Calculated properties

[RPBE on rescaled r²SCAN geometries] Cu (Fm-3m), cleavage fracture on a (111) plane decorated with P_Cu substitutional defects, 4.52 P per nm² or 1 per 4 primitive cells of the plane, neutral cell, cut between atomic planes 2.06 Å apart (remark: the same calculation in r2SCAN missed its lab check): change in the relaxed work of separation per P atom (its segregation energy from the crystal to the new surface, negative if it embrittles) = -0.73 eV, relative change in the relaxed work of separation (from the pure crystal's) = -22.4 %